DFT results

Al on C's site at the intrinsic stacking fault on (111) in SiC in F-43m (charge -1, relative to its site in the bulk on the polar fault's lower-energy side) was studied in PBEsol on rescaled r2SCAN geometries (VASP) (remark: not checked against measurements; uncertain by about 0.01 eV from the potential step across the fault), where its site energy (0.3 Å from the fault's middle towards the anion face, in hexagonal stacking) equals 0.133 eV, its site energy (2.2 Å from the fault's middle towards the cation face, in hexagonal stacking) equals 0.278 eV and its site energy (2.8 Å from the fault's middle towards the anion face, in cubic stacking) equals 0.018 eV. Sb on Ge's site at the extrinsic stacking fault on (111) in Ge in Fd-3m (charge 0, with its carrier, as in a heavily doped crystal, relative to its site in the bulk) was studied in r2SCAN (VASP) (remark: not checked against measurements), where its site energy (1.2 Å from the fault's middle, in cubic stacking) equals -0.015 eV, its site energy (2.0 Å from the fault's middle, in hexagonal stacking) equals -0.045 eV, its site energy (4.5 Å from the fault's middle, in hexagonal stacking) equals -0.053 eV, its site energy (5.3 Å from the fault's middle, in cubic stacking) equals -0.031 eV and its site energy (8.6 Å from the fault's middle, in cubic stacking) equals 0.000 eV. Ar interstitial at the (111) CTB in Si in No. 227 (charge q = 0, vs. its ground-state bulk site) was studied in HSE06 on r2SCAN geometries (VASP) (remark: not checked against measurements), where its site energy (0.0 Å from the fault's middle, beside 6 Si) equals -1.693 eV. Y_Ga at the (111) CTB in AsGa in No. 216 (rotation twin, charge state 0, relative to the same site in the bulk) was studied in PBEsol on rescaled r2SCAN geometries (VASP) (remark: not checked against measurements), where its site energy (1.2 Å from the fault's middle towards the anion face, in hexagonal stacking) equals -0.080 eV and its site energy (2.0 Å from the fault's middle towards the cation face, in cubic stacking) equals -0.112 eV.